Calculated properties

With r2SCAN + T-matrix and Boltzmann transport, we obtain for Cr at the B position in zinc blende BP [F-43m, no. 216] (charge state -1, free-carrier scattering neglected) (remark: this method missed its lab check on dopants that give free carriers) a defect concentration at which κ_latt(300 K) is 10% below its defect-free value of 1.7e+18 per cm³ and a defect concentration at which κ_latt(300 K) is 50% below its defect-free value of 3.8e+19 per cm³.
Calculations on amorphous indium gallium oxide (In:Ga = 1:2 in atomic ratio) with interstitial chlorine (mean value over the sites) with HSE06 (relaxed in HSE06) + transition-state theory with r2SCAN prefactors (remark: a learned potential made the glass; not checked against measurements; a lower hop is often missed; one hop doesn't show how mobile it is) yield a lg of the lowest-barrier Cl migration-hop rate in s⁻¹, charge -1, at 100 °C of -6.7, a lg of the lowest-barrier Cl migration-hop rate in s⁻¹, charge -1, at 250 °C of -1.0 and a lg of the lowest-barrier Cl migration-hop rate in s⁻¹, charge -1, at 400 °C of 2.1.
Calculations on the gas-phase protolysis Ti(CH3)2Cp2 + HI → Ti(CH3)2CpI + CpH with transition-state theory with Eckart tunneling on PW6B95-D3(BJ)//ωB97X-D3(BJ) (remark: the same calculation in ωB97M-V missed its lab check on rates) yield a log10 rate constant (cm3 molecule-1 s-1, 100 °C, high-P limit) of -28.6, a log10 rate constant (cm3 molecule-1 s-1, 200 °C, high-P limit) of -25.4, a log10 rate constant (cm3 molecule-1 s-1, 300 °C, high-P limit) of -23.3 and a log10 rate constant (cm3 molecule-1 s-1, 400 °C, high-P limit) of -21.8.
Calculations on an O atom (neighbours Ga at 1.84 Å (which has 4 O), In at 2.08 Å (5 O), In at 2.14 Å (5 O); 3.66 Å from the defect) at an O vacancy (charge +2; the missing O was bonded to 1 In and 2 Ga; nearest metals Ga at 1.7 Å, Ga at 1.8 Å, In at 2.1 Å, Ga at 2.9 Å and Ga at 3.2 Å) in non-crystalline In-Ga oxide of metal composition In:Ga = 1:1 (1 eV smearing, energy calibration from the experimental ZnO peak position) with r2SCAN with a full core hole (remark: not checked against measurements; a learned potential made the glass; includes a lasting rearrangement of the glass) yield an O K-edge absorption intensity at the top of peak 1 of 3 (as a cross section) of 1.09 Mb, a X-ray absorption cross-section σ at the 2nd of 3 O K-edge peaks of 0.80 Mb and a maximum cross-section of the 3rd of 3 peaks in the O K-edge absorption spectrum of 0.57 Mb.